r2SCAN run on Y3Sc4N7 in Imm2, Si substituting for N (site 3 of 7), 1 in 14 (remark: doubtful) finished: total magnetization of the cell = 0.260 μB, largest atomic spin magnetic moment = 0.077 μB
r2SCAN+D3(BJ) run on K2 Te2 Zn1 in C2/c, No. 15, Vac_Zn× center, 30-atom cell, from the pure elements finished: ΔEf = 2.76 eV
r2SCAN run on Ca3 Ga3 Ge2 Mn1 (10-10) in P-62m, No. 189, 6.0 Å film finished: theoretical band gap Eg = 0.00 eV
r2SCAN run on Y6SnP2S3 in P-1, neutral S-on-P antisite, 36-atom cell finished: DOS near EF (about ±0.4 eV) = 0.309 states/eV per atom
MVS run on Fe2 Ru2 V3 (0001) in R-3m, No. 166, 17.7 Å film (remark: doubtful) finished: workfunction = 4.22 eV
MN15-L run on S1 Sb4 Se7 Si1 in R3m, No. 160 finished: theoretical band gap Eg = 0.95 eV
HSE06 run on C6 Hf2 Ta3 V1 in P3m1, No. 156, Ti_Hf center (site 2 of 2), 1 in 8 (remark: doubtful: it includes the strain energy of another functional's geometry) finished: substitution energy E_sub = -0.05 eV
PBEsol run on Cu3 Sr1 (10-10) in P63/mmc, No. 194, 10.8 Å film (remark: doubtful) finished: DOS near EF (about ±0.2 eV) = 0.491 states/eV per atom
HISS run on ordered Cd0.2Hg0.6Zn0.2Se (100) in Imm2, No. 44, 8.5 Å film (remark: doubtful: it includes the strain energy of another functional's geometry) finished: surface energy = 0.25 J/m2
PET-OMat-S (machine-learned potential) run on In1 Mg2 Rh3 in Cmmm, No. 65 finished: enthalpy of formation = -0.49 eV per atom
r2SCAN+SOC run on Al6 Cu1 Ni1 Pt2 in P3m1, No. 156 finished: DOS near EF (about ±0.4 eV) = 0.196 states/eV per atom
HISS run on Nd1 S6 Y3 in P21/m, No. 11 finished: theoretical band gap Eg = 2.07 eV
HSEsol run on Mn1 S6 Te2 in C2/m, No. 12, nanosheet, 2 layers finished: largest atomic spin magnetic moment = 3.396 μB
PBEsol run on Ba1 Cu1 Ge3, (100) slab, about 9 Å thick (on the ordered crystal's own axes), with Pt for the outermost Cu finished: workfunction = 3.78 eV
r2SCAN run on La2Se2HF in P-6m2, neutral La vacancy (next to 3 F), 24-atom cell (remark: doubtful: the moment doesn't fit the electron count, so bands are partly filled on this k-mesh) finished: total magnetization of the cell = 0.837 μB, largest atomic spin magnetic moment = 0.099 μB
MS0 run on Sb1 Se2, Vac_Se× center in a sheet, 48-atom cell, Se-rich (remark: doubtful: it includes the strain energy of another functional's geometry) finished: ΔEf = -0.12 eV
r2SCAN+D3(BJ) run on S3 Se5 Ta1 W3 in P1, No. 1, vanadium substituting for tungsten (next to 1 S and 5 Se), 1 in 6 finished: lattice parameter a = 3.295 Å, b lattice parameter = 5.704 Å, cell parameter along the c axis = 13.04 Å, ⟨d⟩ from the doped site to its 6 NNs = 2.464 Å, ΔV/V (per-atom volumes) = -0.400 %
PBEsol run on ordered In0.6Al0.4P0.8As0.2 (100) in C2, No. 5, 13.6 Å film finished: theoretical Eg (direct) = 0.808 eV
optB88-vdW run on Al6 Sr1 Zn2 in P4/mmm, No. 123, Ba_Sr center, 1 in 4 (remark: doubtful: it includes the strain energy of another functional's geometry) finished: substitution energy E_sub = 0.30 eV
PBEsol run on Ca2 Ga3 Pd4 Sb1 in P-4m2, No. 115 finished: DOS near EF (about ±0.4 eV) = 0.472 states/eV per atom
r2SCAN run on La2 Sc1 Y1 in Cm, No. 8, Vac_Sc× center, 36-atom cell finished: DOS near EF (about ±0.4 eV) = 1.383 states/eV per atom
PET-MAD-S 1.6+D3(BJ) (machine-learned potential) run on Bi2 Sb4 Se3 Te6 in Cm, No. 8 finished: lowest zone-centre optic mode frequency (negative when imaginary) = 40.57 cm⁻¹
PET-OMat-S (machine-learned potential) run on Cu4 Ga2 Mn1 Ti1 in P4/mmm, No. 123 finished: cell volume per atom = 13.4 Å³/atom
r2SCAN-L run on C4 Si2 Ta3 Ti3 in P-3m1, No. 164, Vac_Ta× center (6-fold site), 48-atom cell, from the pure elements (remark: doubtful: it includes the strain energy of another functional's geometry) finished: ΔEf = 5.25 eV
PBEsol run on Pd2Ni2Zn3 in R-3m, (110) surface, 10.5 Å film finished: workfunction = 4.28 eV
r2SCAN run on Ba1 Cu1 K2 N6 O12 in Fmmm, No. 69 finished: largest atomic spin magnetic moment = 0.554 μB
HISS run on Mg5 Zn1 in R32, No. 155, Ga_Zn center, 1 in 8 finished: DOS near EF (about ±0.4 eV) = 0.283 states/eV per atom
AM05 run on ordered Ba2AuS2Br0.5Cl0.5 in P2/m, No. 10 (remark: doubtful: the cells may differ in a second way, such as a distortion that only some of them made, so their differences needn't come from the stated change) finished: electron band mass = 1.57 mₑ
HSE06 run on Cu1 La1 O3 in R-3c, No. 167 finished: DOS near EF (about ±0.4 eV) = 0.197 states/eV per atom
LDA run on Ge2 Sc2 Te5 in R3m, No. 160 finished: DOS near EF (about ±0.4 eV) = 0.218 states/eV per atom
PBEsol run on N1 Sc1 Zr3 in Pm-3m, No. 221, Vac_Sc× center, 35-atom cell, from the pure elements finished: ΔEf = 2.43 eV
r2SCAN run on Cu5 Zr1 in P6/mmm, No. 191, Mo_Zr center, 1 in 6 finished: lattice parameter a = 4.787 Å, cell parameter along the c axis = 4.076 Å, ⟨d⟩ from the doped site to its 6 NNs = 2.689 Å, ΔV/V (per-atom volumes) = -1.168 %